Computed values

α-cristobalite SiO2(101) surface with 4.9 single silanol groups per nm², O atom (in C2H6AlO3; bonded to H and O; donating an H bond to O) of the adsorbed product of the step O-AlMe2* + O3 → O-AlMe(CH2-OOOH)* (earlier: AlMe3 monomer binds at O-H and loses Me as CH4), adsorbed at an areal density of 0.61/nm² | r²SCAN ΔSCF on r²SCAN+rVV10 geometries (remark: not checked against measurements; the product may have lower forms) | oxygen 1s binding energy shift excluding final-state relaxation (measured from O bonded to one neighbouring O in O3 vapour) -1.31 eV
hydroxyl-terminated wurtzite ZnO(0001) with bridging OH at a surface density of 5.6 nm⁻², O atom (in C2H5O3Zn; bonded to 2 O) of the adsorbed product of the step O-ZnEt* + O3 → O-Zn(OOOEt)* (earlier: ZnEt2 binds at O-H and loses Et as C2H6), adsorbed at an areal density of 0.92/nm² | r²SCAN ΔSCF on r²SCAN+rVV10 geometries (remark: not checked against measurements; the slab has an unscreened polarization field; the product may have lower forms) | initial-state part of the O 1s shift (relative to O bonded to 2 O in gaseous O3) -7.24 eV
Si(111), with one H on each top Si atom, O atom (in H2O4Ru; bonded to Ru, and to 2 Si of the surface; one of 2 alike) of reacted RuO4 (split into Ru (on Si), 2 × OH (with H from the slab, on Si) and 2 × O (on Si)), coverage 0.87 per nm² | r²SCAN ΔSCF on r²SCAN+rVV10 geometries (remark: not checked against measurements; other products may be lower) | O 1s binding-energy shift excluding final-state relaxation, relative to O bound to Ru in gaseous RuO4 -1.54 eV
HfO2/SiO2 (Al-doped) on Si(001), O atom (bonded to 2 Si at 1.60 to 1.64 Å with an angle of 152°; 3.3 Å from the defect's centre; 1.0 Å into the amorphous SiO2 from the Si/SiO2 interface at the channel's upper face) at a Si dangling bond (backed by three Si) (charge 0; spin moment 1 μB; 0.7 Å into the Si from the Si/SiO2 interface at the channel's upper face) in a stack | PBEsol ΔSCF on HSE06 geometries (remark: atoms' shifts narrowly missed their lab check; one small model of the interface) | initial-state part of the O 1s shift (relative to the mean line inside the amorphous SiO2 on the channel's upper face without the defect) 0.02 eV | final-state (screening) part of the O 1s shift (relative to the mean line inside the amorphous SiO2 on the channel's upper face without the defect) -0.72 eV